Computed values

| Compound | Symmetry | System | experimental value | Method | Remark | Result |
|---|---|---|---|---|---|---|
| intermetallic Ti$_{2}$PdCuGa$_{4}$ | Amm2, No. 38 | - | - | GGA-PBEsol | - | volume 15 Å³/atom |
| intermetallic PuPt$_{3}$ | P4/mmm, No. 123 | - | PuPt3 (Pm-3m): formation enthalpy = -219 kJ/mol (298 K, Knudsen effusion mass spectrometry) | DFT-LDA | not the ground state; doubtful: it includes the strain energy of another functional's geometry | formation energy -0.7 eV/atom |
| SiGe | P-4m2 | - | - | optB88-vdW | - | volume 23 Å³/atom |
| B20 RuGe | P213 | +0.75% uniaxial strain along [001] | - | r²SCAN0 | doubtful | onset of strong absorption (10 per μm) 1.363 eV; reflectance at 589 nm 46.48 %; refractive index at 589 nm 4.852; extinction coefficient at 589 nm 1.421; refractive index at 193 nm 2.733; extinction coefficient at 193 nm 2.195 |
| indium scandium oxide (In$_{3}$ScO$_{6}$) | R$\bar{3}$, No. 148 | +5.4% shear strain between [11-20] and [0001] | - | GGA-PBEsol | - | energy relative to the unstrained cell 7.449 meV/atom; shear stress 3.441 GPa |
| C$_{4}$H$_{9}$NO$_{4}$Se | Pc, No. 7 | at 2 GPa | - | HISS | - | calculated smallest direct gap 5.790 eV; hole mass (harmonic mean over directions) 1.760 m_e |
| magnesium tantalum oxide (Mg$_{4}$Ta$_{2}$O$_{9}$) | P$\bar{3}$c1, No. 165 | P-3c1 order with 17% unlike pairs | - | SCAN | - | calculated band gap 2.2 eV |
| Fe2P-type Pd$_{2}$Si | - | +2% biaxial strain in the (10-10) plane, other dimensions held | - | r²SCAN | - | mean distance to the nearest neighbour 2.479 Å; shortest distance from Si to its first shell of neighbours 2.427 Å; longest distance from Si to its first shell of neighbours 2.752 Å |
| ordered Hf$_{0.5}$Ti$_{0.5}$MoO$_{5}$ | P$\bar{1}$, No. 2 | +2.4% uniaxial strain along [001] | - | RS-DDH | - | calculated smallest direct gap 4.269 eV |
| C$_{3}$H$_{9}$ClSi | P2$_{1}$/m, No. 11 | +1% biaxial strain in the (100) plane | - | SG4 | - | calculated band gap 6.0 eV |
| silver gold antimonide (Ag$_{2}$AuSb$_{4}$) | C2/m, No. 12 | +0.5% biaxial strain in the (001) plane | - | r²SCAN | - | lattice constant a 7.851 Å; lattice constant b 4.580 Å; lattice constant c 10.05 Å; density 8.522 g/cm³; mean distance to the nearest neighbour 2.846 Å; shortest distance from Au to its first shell of neighbours 2.801 Å |
| C$_{2}$H$_{12}$B$_{2}$N$_{2}$ | P2$_{1}$/c, No. 14 | at 6 GPa | - | ωB97X | - | calculated smallest direct gap 13.15 eV |